First-principles data

## CdₓSr₁₋ₓCN₂ (x = 0.233) [No. 166], random-alloy phase
r2SCAN meta-GGA results
mean first-shell distance R for Cd–N pairs: 2.42 Å
mean first-shell distance R for Sr–N pairs: 2.61 Å

## Y0.25Ca1.75Ru2O7 [Fd-3m], random alloy
r2SCAN meta-GGA results
mean first-shell distance R for Y–O pairs: 2.16 Å
mean first-shell distance R for Ca–O pairs: 2.21 Å

## Zr₁₋ₓHfₓ (x = 0.5) [No. 194], random-alloy phase
r2SCAN meta-GGA results
⟨dNN(Zr–Zr)⟩: 3.20 Å
mean first-shell distance R for Zr–Hf pairs: 3.19 Å
⟨dNN(Hf–Hf)⟩: 3.18 Å

## Pb0.255Ba0.745S [Fm-3m], random alloy
r2SCAN+rVV10 results
mean first-shell distance R for Pb–S pairs: 3.09 Å
mean first-shell distance R for Ba–S pairs: 3.17 Å

## AlₓGa₁₋ₓP (x = 0.246) [No. 216], random-alloy phase
r2SCAN meta-GGA results
mean first-shell distance R for Al–P pairs: 2.37 Å
mean first-shell distance R for Ga–P pairs: 2.36 Å

## CdₓV₁₋ₓS (x = 0.875) [No. 186], random-alloy phase
r2SCAN+rVV10 results
mean first-shell distance R for Cd–S pairs: 2.54 Å
mean first-shell distance R for V–S pairs: 2.41 Å

## CuAlₓIn₁₋ₓSe₂ (x = 0.75) [No. 122], random-alloy phase
r2SCAN meta-GGA results
mean first-shell distance R for Al–Se pairs: 2.41 Å
mean first-shell distance R for In–Se pairs: 2.59 Å

## V1.5Ti0.5O3 [C2/c], random alloy
r2SCAN+U results
mean first-shell distance R for V–O pairs: 2.05 Å
mean first-shell distance R for Ti–O pairs: 2.00 Å